SiH3CH3* → SiH2CH3* + H* step on a NiSi(111) slab with Ni/Si termination and 1.3 iPr-amd per nm² already adsorbed, 1.54 nm² cell, iPr-amd: N,N'-diisopropylacetamidinate by harmonic transition-state theory on optB88-vdW//rev-vdW-DF2 (remark: the same calculation in rev-vdW-DF2 missed its lab check on clean surfaces' barriers; an adsorbed state may be short-lived; only an estimate, as no saddle converged) => log10(k_f/s⁻¹) at 200 °C 8.0, log10(k_f/s⁻¹) at 300 °C 8.6, log10(k_f/s⁻¹) at 400 °C 9.1
SiO2(101) surface (α-cristobalite) bearing 4.9 OH/nm² as single silanols, reaction O-Co(iPr-amd)* + H2O → O-Co(OH)* + HiPr-amd (co-reactant's ligand exchange; following O-H* + Co(iPr-amd)2 → O-Co(iPr-amd)* + HiPr-amd; the grafted Co is bonded to one O and one OH of the surface; iPr-amd = N,N'-diisopropylacetamidinato), in-plane supercell area 1.63 nm² by r2SCAN+rVV10 (remark: the reference surface isn't in its lowest form; the reference surface relaxed to a lower form) => ZPE(TS) − ZPE(adsorbed state) -0.11 eV, change in the transition-state energy on including ZPE, versus separated reactants 0.02 eV, change in the pre-reaction adsorption energy on including ZPE 0.12 eV, ZPE contribution to the overall reaction energy, with reactants and products both at infinite separation 0.09 eV
cubic Cu (copper) (space group No. 225), Rh_Cu + N_i defect complex, separated by 1.93 Å, 4 host atoms adjacent to both, 5 Cu around N, 108-site supercell by r2SCAN => nearest N–Cu separation 1.91 Å
β-Si3N4(0001) functionalized with NH2 at 6.0/nm² and NH at 6.0/nm², band of the Si-N stretch of NH2 bonded to Si (2 modes per cell) at the reacting site before the step N-H* + SiMe2(NMe2)2 → N-SiMe2(NMe2)* + HNMe2, 1.5 nm² per periodic cell by r2SCAN+rVV10 (remark: not checked against measurements) => infrared band strength per cell for out-of-plane polarisation 45 km/mol
tetragonal rutile tin dioxide, vanadium-on-tin substitution, charge 0, spin 1/2, about D2h symmetry, nucleus: O with 1 V at 1.95 Å and 2 Sn at 2.10 Å, 1.95 Å from the atom with the most spin, mean of 2 alike by r2SCAN on HSE06 geometries (remark: in a test radical the isotropic part was over 25% off the all-electron value) => isotropic hyperfine parameter a for ¹⁷O 5.16 MHz, uniaxial hyperfine constant b of the oxygen-17 nucleus (A∥ = a + 2b) 1.11 MHz
MoO2Br2* dissociation to MoOBr2* + O* on H/Mo(321) with 10.8 H atoms/nm², slab cell with a surface area of 1.11 nm² by optB88-vdW//rev-vdW-DF2 (remark: the same calculation in rev-vdW-DF2 missed its lab check on clean surfaces' barriers; it may split as it lands; a ligand has nearly left the adsorbed molecule; further bonds break past the saddle) => reaction barrier measured from the adsorbed reactant 0.53 eV
diamond cubic Si (space group Fd-3m), Ge on Si's site next to Se on Si's site, charge +1, spin 1/2, about C3v symmetry, nucleus: Si with 4 Si at 2.36 Å, 8.13 Å from the atom with the most spin, mean of 6 alike by PBEsol on HSE06 geometries (remark: probably depends on the cell's size; the isotropic part lacks core polarization) => A_iso(²⁹Si) -13.9 MHz, anisotropic HF interaction constant b for ²⁹Si (defined by A∥ = a + 2b) -0.33 MHz
NiCp(NO) adsorbed on Si-terminated NiSi2(111) precovered with 7.8 Cl per nm², 1.15 nm² cell by rev-vdW-DF2 (remark: this method missed its lab check on clean surfaces; an adsorbed state may be short-lived; it binds differently on the clean surface) => shift in adsorption energy vs. the clean surface (positive if weaker) 1.22 eV
a-InGaZnO (In:Ga:Zn = 2:1:1), In atom (bonded to 5 O; 3.07 Å from the defect) at interstitial H (charge +1; as a hydroxyl; nearest metals Ga at 2.4 Å, Ga at 2.6 Å, Ga at 2.8 Å, In at 3.1 Å and Zn at 3.1 Å) by r2SCAN (remark: not checked against measurements; a learned potential made the glass; without the cell's charged background, about 0.2 eV higher per unit of positive charge; with the core hole its sign may differ) => In 1s binding energy shift without final-state effects, relative to the In average in the defect-free film -0.23 eV, initial-state In 1s core-level shift (CLS) from the same atom's binding energy in the pristine structure 0.06 eV
gas-phase dissociation Sc(NH2)(NEtMe)2 → Sc(NH2)(NEtMe) + NEtMe by ωB97M-V//ωB97X-D3(BJ) (remark: not checked against measurements) => bond cleavage energy at 0 K 3.73 eV
reaction SiH2I2* → SiH2I* + I* on Si-terminated IrSi(011) (axes b < a < c) precovered with 2.5 CH2CHCH2 per nm², slab cell with a surface area of 1.57 nm² by r2SCAN+rVV10//rev-vdW-DF2 (remark: the same calculation in rev-vdW-DF2 missed its lab check on clean surfaces' barriers; the saddle is mainly another motion than the bond's breaking; it binds differently on the clean surface; the clean surface's value is doubtful) => transition-state energy relative to that on the clean surface, both referenced to the gas phase 0.95 eV
a-In-Hf-O (In:Hf = 5:1) containing an H_i defect, averaged across sites, E_F at the CBM, relative to half the H2 energy by r2SCAN (remark: a learned potential made the glass; not checked against measurements) => formation energy in charge state +1 -0.76 eV, DFE in charge state -1 (hydride only in charge state -1) 1.27 eV